Calculated properties

compound	system	theory	remark	initial-state contribution to the Ga 1s binding energy shift from the average over Ga atoms in the defect-free film [eV]	initial-state chemical shift of the Ga 1s XPS binding energy from the same atom's defect-free value [eV]
a-InGaZnO$_{4}$ model prepared by cooling at 3 K/ps	Ga atom (bonded to 4 O; 2.73 Å from the defect) at interstitial H (charge -1; as H on metal; nearest metals Zn at 1.8 Å, In at 2.0 Å, In at 2.4 Å, Ga at 2.7 Å and Ga at 2.7 Å)	r²SCAN	not checked against measurements; a learned potential made the glass; usually not the lowest form at this charge; without the cell's charged background, about 0.2 eV higher per unit of positive charge; with the core hole its sign may differ	-0.36	-0.03